Q: What does r²SCAN+rVV10 give for the 121Sb Mössbauer spectrum of CsRb2Sb2Cl9 (space group P-3m1)?
A: The antimony isomer shift referenced to InSb is -9.50 mm/s, the e²qQ for Sb is 2.40 mm/s, the Vzz(Sb) is -5.47 ×10²¹ V/m² and the η of the EFG at Sb is 0.00.

Q: What does r²SCAN shifted to the HSE06 gap with spin–orbit coupling give for ordered Na1.5Li0.5NpN3 (space group C2/m, no. 12)?
A: The index of refraction at 589 nm for light polarized 9° from the c-axis is 2.33, the refractive index (589 nm, nearly ⊥ bc plane) is 3.05 and the b-axis refractive index at 589 nm is 3.67.